Compound  Symmetry  Functional  Result
Ta<sub>6</sub>NbBi  Pmm2  DFT-r2SCAN  heat of formation 0.0 eV/atom
Zr<sub>2</sub>TiN<sub>4</sub>  R-3m  DFT-r2SCAN  average volume per atom 12 Å³/atom